compound  symmetry  case  theory  remark  result
YBa2Au3O6  P4/mmm, tetragonal  -  PBEsol  -  near-Fermi-level density of states (DOS, window half-width ≈ 0.4 eV) 0.087 states/eV per atom
Ga3Al5N7As  P3m1, trigonal  -  LDA  -  near-Fermi-level density of states (DOS, window half-width ≈ 0.4 eV) 0.075 states/eV per atom
Sc4InY2P7  R-3m  at 4.5 GPa  r2SCAN  -  near-Fermi-level density of states (DOS, window half-width ≈ 0.4 eV) 0.129 states/eV per atom
Ba2Cu2BiAs  P-6m2  P-6m2 order with 0% unlike pairs  SOGGA  -  near-Fermi-level density of states (DOS, window half-width ≈ 0.4 eV) 0.294 states/eV per atom
TiNbCo2Cu  Pmc21  -  LDA  -  near-Fermi-level density of states (DOS, window half-width ≈ 0.4 eV) 0.860 states/eV per atom
Al3B5P5As3  P3m1, trigonal  -  LDA  -  near-Fermi-level density of states (DOS, window half-width ≈ 0.4 eV) 0.120 states/eV per atom
BaCa2CuSi2O8  P-3m1, trigonal  -  PBEsol  -  near-Fermi-level density of states (DOS, window half-width ≈ 0.4 eV) 0.179 states/eV per atom; spin polarization around the Fermi energy -96.10 %; largest on-site spin moment 0.689 μ_B
NbMoSi  Pnma, orthorhombic  -  WC  -  near-Fermi-level density of states (DOS, window half-width ≈ 0.4 eV) 0.690 states/eV per atom
ZrTa6C7  C2/m, monoclinic  under biaxial strain of +1% in the (001) plane  SCAN  -  near-Fermi-level density of states (DOS, window half-width ≈ 0.4 eV) 0.289 states/eV per atom
Ba4Pd4Li3AuZn4  R3m, rhombohedral  -  r2SCAN  -  near-Fermi-level density of states (DOS, window half-width ≈ 0.4 eV) 0.480 states/eV per atom; VRH shear modulus G 15.58 GPa; Young's modulus (Voigt–Reuss–Hill average) 41.68 GPa; elastic constant C11 79.06 GPa; elastic constant C12 41.71 GPa; elastic constant C13 23.70 GPa
Zn9Te2SeC9  P-62m, hexagonal  -  rSCAN  -  near-Fermi-level density of states (DOS, window half-width ≈ 0.4 eV) 0.298 states/eV per atom
HfNi6Ge6  P6/mmm, hexagonal  under biaxial strain of -1.5% in the (0001) plane  r2SCAN+SOC  -  near-Fermi-level density of states (DOS, window half-width ≈ 0.4 eV) 0.556 states/eV per atom; strain energy Es 6.031 meV/atom; ⟨σ∥⟩ (tension positive) -5.013 GPa
CoIn2  Fddd  -0.75% uniaxial strain along [001]  HISS  -  near-Fermi-level density of states (DOS, window half-width ≈ 0.4 eV) 0.391 states/eV per atom; strain energy Es 0.519 meV/atom; applied uniaxial stress (σ > 0 for tension) -1.289 GPa
NiSb4Te7  P-3m1  at 8 GPa  LDA  doubtful: the average over energy may be far from the value at the Fermi level itself, and can even change the other way  near-Fermi-level density of states (DOS, window half-width ≈ 0.4 eV) 0.450 states/eV per atom
UWB4  Cmmm, orthorhombic  under biaxial strain of +1% in the (001) plane  HSE06  -  near-Fermi-level density of states (DOS, window half-width ≈ 0.4 eV) 0.269 states/eV per atom; spin polarization around the Fermi energy -8.36 %
TiWAl10  P312  +1.5% biaxial strain in the (0001) plane, other dimensions held  r2SCAN  -  near-Fermi-level density of states (DOS, window half-width ≈ 0.4 eV) 0.385 states/eV per atom; spin polarization around the Fermi energy -20.71 %
GaVSe4  P21212, orthorhombic  -  r2SCAN  -  near-Fermi-level density of states (DOS, window half-width ≈ 0.4 eV) 0.540 states/eV per atom; spin polarization around the Fermi energy 3.98 %; largest on-site spin moment 1.865 μ_B
HfSe  Cmcm, orthorhombic  -  r2SCAN  -  near-Fermi-level density of states (DOS, window half-width ≈ 0.4 eV) 0.305 states/eV per atom
CaTaNbCo3  I4/mmm, tetragonal  -  PBEsol  -  near-Fermi-level density of states (DOS, window half-width ≈ 0.4 eV) 0.958 states/eV per atom; spin polarization around the Fermi energy 7.15 %; VRH shear modulus G 48.02 GPa; Young's modulus (Voigt–Reuss–Hill average) 128.2 GPa; elastic constant C11 231.7 GPa; elastic constant C12 89.10 GPa
IrGe4  P3121  -4.5% biaxial strain in the (0001) plane, other dimensions held  N12  -  near-Fermi-level density of states (DOS, window half-width ≈ 0.4 eV) 0.254 states/eV per atom
Mn4Fe2Pd2CoNi3  I4mm  -  PBEsol  -  near-Fermi-level density of states (DOS, window half-width ≈ 0.4 eV) 0.798 states/eV per atom; spin polarization around the Fermi energy -30.54 %; largest on-site spin moment 3.610 μ_B
B2Sb4N3P3  P3m1, trigonal  -  LDA  -  near-Fermi-level density of states (DOS, window half-width ≈ 0.4 eV) 0.318 states/eV per atom
HfGa2-type TiAl2  -  under biaxial strain of -1.5% in the (001) plane  rMS-RPBEl  -  near-Fermi-level density of states (DOS, window half-width ≈ 0.4 eV) 0.434 states/eV per atom
Fe2Co2Cu5Au3  Cm, monoclinic  under biaxial strain of -1% in the (001) plane  r2SCAN  -  near-Fermi-level density of states (DOS, window half-width ≈ 0.4 eV) 0.526 states/eV per atom; spin polarization around the Fermi energy -48.78 %; largest on-site spin moment 3.154 μ_B; strain energy Es 0.868 meV/atom; ⟨σ∥⟩ (tension positive) -1.024 GPa